formation of CH<sub>3</sub>O* and H* from CH<sub>3</sub>OH* on the Ru(0001) slab with Cp preadsorbed at a surface density of 1.9 nm⁻², 1.59 nm² cell by rev-vdW-DF2 (remark: this method missed its lab check on clean surfaces' barriers) → activation energy (E<sub>a</sub>) relative to the adsorbed reactant state 0.49 eV, transition-state energy relative to the separately adsorbed products 1.18 eV